First-principles data

When In5Sn [C2/m] is calculated with DFT-PBEsol, the near-Fermi-level density of states (DOS, window half-width ≈ 0.2 eV) is 0.461 states/eV per atom.

We ran DFT-PBE on a (100)-oriented Ti2Ni2GeSi surface [Pmn21] (3.7 Å slab) and found that its near-Fermi-level density of states (DOS, window half-width ≈ 0.2 eV) is 0.905 states/eV per atom.

We ran DFT-PBE on the (101) face of khatyrkite (Al2Cu) (5.7 Å slab) and found that its near-Fermi-level density of states (DOS, window half-width ≈ 0.2 eV) is 0.328 states/eV per atom.

When HgSnSe3 [P3m1] is calculated with PBE+D3(BJ), the near-Fermi-level density of states (DOS, window half-width ≈ 0.2 eV) is 0.517 states/eV per atom.

When a (110)-oriented L10 IrV surface [P4/mmm] (7.7 Å slab) is calculated with DFT-PBEsol, the near-Fermi-level density of states (DOS, window half-width ≈ 0.2 eV) is 1.330 states/eV per atom.

When a (0001)-oriented V3S4 surface [P63/m] (6.4 Å slab) is calculated with vdW-DF, the near-Fermi-level density of states (DOS, window half-width ≈ 0.2 eV) is 0.775 states/eV per atom.

We ran DFT (LDA) on a (0001)-oriented hexagonal NbSi2 surface (8.8 Å slab) and found that its near-Fermi-level density of states (DOS, window half-width ≈ 0.2 eV) is 0.785 states/eV per atom.

We ran DFT-PBEsol on a (010)-oriented Zr2Ti2VN5 surface [Imm2] (4.4 Å slab) and found that its near-Fermi-level density of states (DOS, window half-width ≈ 0.2 eV) is 0.613 states/eV per atom, its spin polarization near the Fermi level is 3.59 % and its largest local magnetic moment (spin contribution) is 0.291 Bohr magnetons.

When the (11-20) surface of Si3C [R3m] (9.9 Å film) is calculated with DFT-PBEsol, the near-Fermi-level density of states (DOS, window half-width ≈ 0.2 eV) is 0.307 states/eV per atom.

When a (010)-oriented CoPtAl2 surface [Pmc21] (20.6 Å slab) is calculated with DFT (r2SCAN), the near-Fermi-level density of states (DOS, window half-width ≈ 0.2 eV) is 0.642 states/eV per atom.

We ran DFT-PBEsol on a (0001)-oriented hcp Sc surface [P63/mmc] (5.1 Å slab) and found that its near-Fermi-level density of states (DOS, window half-width ≈ 0.2 eV) is 2.945 states/eV per atom.

When a (100)-oriented MnFeCo surface [Fmm2] (6.8 Å slab) is calculated with DFT-PBEsol (remark: doubtful), the near-Fermi-level density of states (DOS, window half-width ≈ 0.2 eV) is 1.388 states/eV per atom, the spin polarization near the Fermi level is -3.27 % and the largest local magnetic moment (spin contribution) is 3.673 Bohr magnetons.

We ran DFT-PBEsol on the (001) surface of Ti4VCN4 [Immm] (7.4 Å film) and found that its near-Fermi-level density of states (DOS, window half-width ≈ 0.2 eV) is 0.589 states/eV per atom.

We ran DFT-PBE on a (11-20)-oriented NbSiC2 surface [P63mc] (4.8 Å slab) and found that its near-Fermi-level density of states (DOS, window half-width ≈ 0.2 eV) is 0.230 states/eV per atom.

We ran WC on a thin film exposing the (010) face of NiCu5 (t ≈ 11 Å, outermost Cu atoms replaced with Fe) and found that its near-Fermi-level density of states (DOS, window half-width ≈ 0.2 eV) is 0.826 states/eV per atom, its spin polarization near the Fermi level is -53.04 % and its largest local magnetic moment (spin contribution) is 2.779 Bohr magnetons.

We ran DFT-PBE on a thin film exposing the (111) face of Au (film thickness ~9 Å) (remark: doubtful) and found that its near-Fermi-level density of states (DOS, window half-width ≈ 0.2 eV) is 0.396 states/eV per atom.

When a (111)-oriented face-centered cubic Cd surface (7.6 Å slab) is calculated with PW91 (remark: doubtful: the k-mesh, or the interpolation on it, may be too coarse), the near-Fermi-level density of states (DOS, window half-width ≈ 0.2 eV) is 0.309 states/eV per atom.

We ran DFT-PBE on a (11-20)-oriented Si3CGe2 surface [P3m1] (9.1 Å slab) and found that its near-Fermi-level density of states (DOS, window half-width ≈ 0.2 eV) is 0.162 states/eV per atom.

We ran r²SCAN+rVV10 on a (001)-oriented YbSi surface [Cmcm] (11.5 Å slab) and found that its near-Fermi-level density of states (DOS, window half-width ≈ 0.2 eV) is 0.194 states/eV per atom.

When PdNiGeSi [Pmn21] is calculated with PW91, the near-Fermi-level density of states (DOS, window half-width ≈ 0.2 eV) is 0.275 states/eV per atom.

We ran PBE+D3(BJ) on HfTaSSe3 [Cm] and found that its near-Fermi-level density of states (DOS, window half-width ≈ 0.2 eV) is 0.337 states/eV per atom.

When CuFeCl4 [C2/m] is calculated with rev-vdW-DF2, the near-Fermi-level density of states (DOS, window half-width ≈ 0.2 eV) is 0.608 states/eV per atom, the spin polarization near the Fermi level is -94.69 % and the largest local magnetic moment (spin contribution) is 3.663 Bohr magnetons.

When a (10-10)-oriented CoNi surface [R-3m] (4.9 Å slab) is calculated with optB88-vdW, the near-Fermi-level density of states (DOS, window half-width ≈ 0.2 eV) is 1.441 states/eV per atom, the spin polarization near the Fermi level is -77.68 % and the largest local magnetic moment (spin contribution) is 1.879 Bohr magnetons.

When a (11-20)-oriented La2AgCuSi2 surface [P-6m2] (8.5 Å slab) is calculated with PBE+D3, the near-Fermi-level density of states (DOS, window half-width ≈ 0.2 eV) is 0.599 states/eV per atom.